{"compound": "a (10-14) grain boundary in Ru with S in hole 1", "method": "r²SCAN", "segregation energy per defect [eV]": -2.70, "grain boundary excess volume [angstrom]": 0.572, "grain boundary specific resistivity [fΩ m²]": 0.6163}
{"compound": "Cu Σ13(510) GB with interstitial C at site 2", "method": "PET-MAD (a learned potential)", "segregation energy per defect [eV]": -0.558, "grain boundary excess energy [J m-2]": 0.655, "grain boundary excess volume [angstrom]": 0.373}
{"compound": "Ru(11-24) GB with C_i at site 2", "method": "r²SCAN", "segregation energy per defect [eV]": -1.38, "grain boundary excess energy [J m-2]": 1.26, "grain boundary excess volume [angstrom]": 0.514, "grain boundary specific resistivity [fΩ m²]": 0.5912}
{"compound": "Σ5(210) grain boundary in copper with sulfur segregated to interstitial site 1", "method": "r²SCAN", "segregation energy per defect [eV]": -1.25, "grain boundary excess volume [angstrom]": 1.34, "grain boundary specific resistivity [fΩ m²]": 0.8458}
{"compound": "a (10-13) grain boundary in Ru, second form, with its roomy atom taken out and its tight atom taken out, in a 2-fold cell", "method": "PET-MAD (a learned potential)", "segregation energy per defect [eV]": -0.265, "grain boundary excess energy [J m-2]": 2.35, "grain boundary excess volume [angstrom]": 0.511}
{"compound": "a Σ3(111) grain boundary in Mo with S in hole 1", "method": "PET-MAD (a learned potential)", "segregation energy per defect [eV]": -1.89, "grain boundary excess energy [J m-2]": 0.0417, "grain boundary excess volume [angstrom]": 0.723}